Calculated properties

| Crystal | System | Functional | Remark | Minimum internuclear distance r$_{min}$(Ga–H) [angstrom] | Distance between Ga and O [angstrom] |
|---|---|---|---|---|---|
| gaseous GaH3(OMe2)⁻ | doublet, in loosely held pieces, anion of: (dimethyl ether)trihydridogallium | ωB97X-D3(BJ) | the ion is at best metastable | 1.618 | 4.711 |